Computed values

crystal	symmetry	case	theory	remark	Δρ0/c in the dilute limit [μΩ cm per at.%]
cobalt disilicide	Fm-3m	off-center Nb on the Co site	LAK + defect scattering theory	not checked against measurements	19.6
IrAl	Pm-3m	interstitial Ir	r2SCAN + defect scattering theory	not checked against measurements; a host atom left its site as it relaxed; spin-orbit coupling would change it	76.4